c-Si, substitutional Br dopant, 1E20 defects/cc, defect charge +1, free-carrier scattering off / PBEsol (partly with r²SCAN force constants) + T-matrix and Boltzmann transport (remark: the same calculation in r2SCAN missed its lab check on dopants that give free carriers; rough, as its electronic state depends on the k-points) / κph at room temperature for a 20 nm phonon-boundary scattering length: 11.0 W/m-K / κph at room temperature for a 100 nm phonon-boundary scattering length: 18.7 W/m-K / κph at room temperature for a 1000 nm phonon-boundary scattering length: 26.7 W/m-K
isolated system of one neutral technetium atom and one neutral antimony atom, lowest electronic state found, head-on collision, vs. center-of-mass energy / scalar-relativistic CCSD(T) (remark: not checked against measurements) / classical turning point at 1 eV: 2.001 Å / classical turning point at 3 eV: 1.906 Å / classical turning point at 10 eV: 1.732 Å / classical turning point at 100 eV: 1.223 Å
gaseous WO / ωB97M(2)//PBE0-D3(BJ) (remark: spin-orbit coupling is treated only roughly; a ground state's spin is unsure) / E(BS singlet) − E(triplet): 37.5 kJ mol⁻¹
2H-WS2 (P63/mmc), Gd on W's site, with the pure elements as reservoirs / HSE06 hybrid DFT (remark: not converged with the cell's size; a hybrid suits this metal reservoir poorly; the guest's 4f shell is frozen; not checked against measurements) / formation energy with the Fermi level at midgap: 0.58 eV / thermodynamically stable charge state at EF = E_VBM + Eg/2: -1 e / defect formation energy of the -1 charge state for EF at the valence band edge: 1.37 eV
Ta(NMe2)5 adsorbed on bare MgO(100), molecular adsorbate, areal density 0.71 nm⁻² / ωB97M-V//r²SCAN+rVV10 (remark: not checked against measurements) / Ead (negative values indicate attraction to the surface): -1.01 eV
*CH₃NH → *CH₃N + *H on Mo₅Si₃(110) (Si-terminated) / harmonic transition-state theory on rev-vdW-DF2 (remark: this method missed its lab check on barriers) / log10(k1/s⁻¹), forward step, T = 200 °C: 1.6 / log10(k1/s⁻¹), forward step, T = 300 °C: 3.6 / log10(k1/s⁻¹), forward step, T = 400 °C: 5.0 / log10 of the reverse rate coefficient in s⁻¹ per surface site at 300 °C, for unit coverages of the reacting species: -0.5
transition state 2 of the SiF₃-OSi(OH)₃ + H₂F₃⁻ reaction in aqueous solution (Si–O scission, cluster model of SiO₂), 3 further explicit waters, etchant at 1 mol/L, associative path; at this point: Si-F forms and H transfer / ωB97M-V/SMD//B3LYP-D4 / bond order (Wiberg) of the Si–O linkage to the departing fragment: 0.60 / IAO charge on the central Si atom: 2.02 e / leaving-oxygen IAO charge: -1.01 e / bond order (Wiberg) of the nascent Si–F bond: 0.10
process PbS₂(g) + e⁻ → PbS(g) + S⁺(g) + 2e⁻ / r²SCAN-D4//ωB97X-D3(BJ) (remark: not checked against measurements) / minimum energy thermochemically required for the reaction at 0 K: 12.29 eV